When Sr2MgReO6 [C2/m] is calculated with DFT-r2SCAN, the reflectance (450 nm) is 18 %, the reflectance (550 nm) is 14 %, the reflectance (633 nm) is 12 % and the reflectance (650 nm) is 11 %.